compound	symmetry	system	theory	remark	result	expt.
C4H5N3Se	P-1, #2	-	r2SCAN+D3(BJ)	doubtful	unit-cell edge length c 6.981 angstrom	-
dhcp Co	-	spins ferromagnetic	rMS-RPBEl	-	electronic density of states near the Fermi level (within about 0.4 eV) 0.803 states/eV per atom; spin polarisation near the Fermi level -64.03 %; highest spin moment of any atom 1.763 μ_B	Co (phase not stated): ordered moment = 1.71 μB (for Co, net of 3d and 4s parts, neutron diffraction)
Cr3Ge	Pm-3n	-1.5% biaxial strain in the (111) plane	r2SCAN	-	average volume per atom 11.5 Å^3/atom	-
ScCs2I5	P4/mmm, #123	+1.5% uniaxial strain along [001]	PBEsol	-	m_e* 2.33 m₀	-
GaAlLi2K4P4	I222, #23	+1.5% biaxial strain in the (001) plane	HSE06	-	theoretical minimum vertical band gap 2.588 eV; strain energy per atom 1.942 meV/atom; mean in-plane stress σ_∥ (positive = tensile) 0.938 GPa	-
Pt6In2SnSb	P-6m2	-	GAM	-	formation energy -0.31 eV per atom	-
Pt7V	Fm-3m, #225	at 2 GPa	r2SCAN	-	average volume per atom 15.0 Å^3/atom	-
Li3Ag5	P4/mmm, #123	at 6 GPa	MN15-L	doubtful: the run may have ended in a false, metastable or unconverged electronic or spin state	electronic density of states near the Fermi level (within about 0.2 eV) 0.316 states/eV per atom	-
GeSbTe3	P21/m, #11	+2.25% shear strain between [010] and [100]	HSE06	-	theoretical band gap 0.00 eV	-
Ni2AgCu4	Imm2	-	vdW-DF3-opt2	-	electronic density of states near the Fermi level (within about 0.2 eV) 0.564 states/eV per atom	-
Ga3AuSc3Ge2	P-62m, #189	-	vdW-DF-cx	-	electronic density of states near the Fermi level (within about 0.2 eV) 0.536 states/eV per atom	-
LiCu2Sc3	P4/mmm, #123	-	HSE06	-	lowest optical-branch frequency at the BZ center (negative for an imaginary mode) 83.37 cm⁻¹	-
PtIn2GeO6	R3	+1.2% uniaxial strain along [0001]	r2SCAN	-	unit-cell edge length a 5.360 angstrom; unit-cell edge length c 14.38 angstrom; crystal density 8.259 g/cm³; avg. NN distance r_NN 2.002 angstrom; minimum first-shell distance around Ge 1.906 angstrom; longest center-to-vertex distance in the Ge coordination polyhedron 1.982 angstrom	-
TiSe2	R-3m, #166	-	rev-vdW-DF2	-	electronic density of states near the Fermi level (within about 0.2 eV) 0.307 states/eV per atom; ⟨v_F⟩ 3.883 10⁵ m/s	-
LuLiCl4	I41/a, #88	-	PBEsol	-	m_e* 1.62 m₀	-
LaCoIn5	P4/mmm	-	PBEsol	-	average volume per atom 22.7 Å^3/atom	-